Computed values

a collision-limit estimate on ωB97M-V//PBE0-D3(BJ) gives the gas-phase reaction [SrF2]2 → 2 SrF2 (remark: not checked against measurements) a log10 of an upper bound on the high-pressure rate constant in s⁻¹ (200 °C) of -11.8, a log10 of an upper bound on the high-pressure rate constant in s⁻¹ (300 °C) of -6.6 and a log10 of an upper bound on the high-pressure rate constant in s⁻¹ (400 °C) of -2.9.